First-principles data

Task: estimate the r2SCAN meta-GGA result for SnO2 (P42/mnm) doped on the O site at an atomic ratio I/(I+O) of 3.12% (1.7×10²¹ cm⁻³) (neutral dopants in periodic images, cell of undoped host at r2SCAN, C_s, no SOC) (remark: the same calculation in HSE06 missed its lab check; the host is distorted throughout the cell; another form is close in energy, and other methods may prefer it).
Answer: calculated band gap change of the undoped host at the same electron concentration in a jellium background -0.012 eV, absorption-edge upshift ΔE (undoped host + jellium, same electron concentration n) 1.813 eV, Drude effective mass of the pure host with as many conduction electrons on a homogeneous positive background 0.453 m0 and unscreened plasma energy ħω_p of the undoped host at the same electron density in jellium 2.29 eV

Task: estimate the LAK on r2SCAN geometries result for BP (F-43m) with S on 6.25% of the P sites (2.7×10²¹ cm⁻³) (periodic array of neutral dopants, at the undoped r2SCAN lattice, no spin-orbit coupling) (remark: the same calculation in HSE06 missed its lab check).
Answer: calculated band gap change of the undoped host at the same electron concentration in a jellium background -0.022 eV, Drude effective mass of the pure host with as many conduction electrons on a homogeneous positive background 0.451 m0 and unscreened plasma energy ħω_p of the undoped host at the same electron density in jellium 2.86 eV

Task: estimate the LAK on r2SCAN geometries result for β-Ga2O3 (C2/m) with Ta on 4.17% of the Ga sites (1.6×10²¹ cm⁻³) (periodic array of neutral dopants, site beside 6 O, at the undoped r2SCAN lattice, site symmetry m, no spin-orbit coupling) (remark: the same calculation in HSE06 missed its lab check).
Answer: calculated band gap change of the undoped host at the same electron concentration in a jellium background -0.009 eV, absorption-edge upshift ΔE (undoped host + jellium, same electron concentration n) 1.345 eV, Drude effective mass of the pure host with as many conduction electrons on a homogeneous positive background 0.482 m0 and unscreened plasma energy ħω_p of the undoped host at the same electron density in jellium 2.13 eV

Task: estimate the LAK on r2SCAN geometries result for Bi-doped Si3Ge (P-4m2, 3.12% of Ge sites substituted, 3.8×10²⁰ cm⁻³) (non-SOC calculation, ordered alloy host at its undoped r2SCAN lattice constants, periodic neutral impurity array) (remark: the same calculation in HSE06 missed its lab check).
Answer: calculated band gap change of the undoped host at the same electron concentration in a jellium background 0.003 eV

Q: What does r2SCAN meta-GGA give for AlSb (F-43m) with Ge on 1.56% of the Sb sites (2.7×10²⁰ cm⁻³) (periodic array of neutral dopants, at the undoped r2SCAN+rVV10 lattice, no spin-orbit coupling) (remark: the same calculation in HSE06 missed its lab check)?
A: The calculated E_g(charged) − E_g(neutral) for the undoped host with as many holes in jellium is 0.009 eV, the m*_opt (undoped host + jellium, same hole concentration) is 0.401 m0 and the unscreened free-carrier plasma energy of the dopant-free host under p-type jellium doping to the same carrier concentration is 0.959 eV.

Q: What does TASK on r2SCAN geometries give for CdS:Al (wurtzite, P63mc) with Al_Cd on 6.25% of the Cd sublattice, 1.2×10²¹ cm⁻³ (periodic doping, neutral charge state, lattice vectors held at pristine r2SCAN+rVV10 values, SOC off) (remark: the same calculation in HSE06 missed its lab check)?
A: The calculated band gap change of the undoped host at the same electron concentration in a jellium background is -0.106 eV, the absorption-edge upshift ΔE (undoped host + jellium, same electron concentration n) is 1.230 eV, the Drude effective mass of the pure host with as many conduction electrons on a homogeneous positive background is 0.521 m0 and the unscreened plasma energy ħω_p of the undoped host at the same electron density in jellium is 1.82 eV.

Q: What does TASK on r2SCAN geometries give for GaAlAs2 (P-4m2) with Si on 12.5% of the Al sites (1.4×10²¹ cm⁻³) (ordered alloy, periodic array of neutral dopants, at the undoped r2SCAN lattice, no spin-orbit coupling) (remark: the same calculation in HSE06 missed its lab check)?
A: The calculated band gap change of the undoped host at the same electron concentration in a jellium background is -0.034 eV.

Q: What does TASK on r2SCAN geometries give for Zn-substituted AlP (F-43m, 1.56% Zn occupancy on the Al site, 3.8×10²⁰ cm⁻³) (regularly spaced neutral dopants, constrained to the pristine r2SCAN cell, no SO coupling) (remark: the same calculation in HSE06 missed its lab check)?
A: The calculated E_g(charged) − E_g(neutral) for the undoped host with as many holes in jellium is 0.015 eV, the m*_opt (undoped host + jellium, same hole concentration) is 0.619 m0 and the unscreened free-carrier plasma energy of the dopant-free host under p-type jellium doping to the same carrier concentration is 0.920 eV.